First-principles data

| Compound | Symmetry | Method | Bulk modulus [GPa] |
|---|---|---|---|
| Hf8GeSi7 | Pm | DFT-r2SCAN | 157 |
| C3PbZr4 | P63/mmc | DFT-r2SCAN | 163 |
| B3O6Sn | Pa-3 | DFT-PBEsol | 5 |
| CoLa16Te15 | Im-3m | r2SCAN+rVV10 | 58 |
| Ta4Re3Pd | P4/mmm | DFT-r2SCAN | 275 |
| copper dichromate (CuCr2O7) | P21 | r2SCAN+U+rVV10 | 22 |
| In2Ni4O12RhSb | R3 | DFT-r2SCAN | 182 |
| manganese molybdate (MnMoO4) | Cmcm | r2SCAN+U | 58 |
| O27Si8W4 | P4 | DFT-r2SCAN | 58 |
| Cu3NbPo4 | P-43m | r2SCAN+rVV10 | 36 |
| Bi6Zn2Te4Se2S5 | P3m1 | r2SCAN+rVV10 | 38 |
| Hf3O10Se2Zr3 | P21/c | r2SCAN+rVV10 | 167 |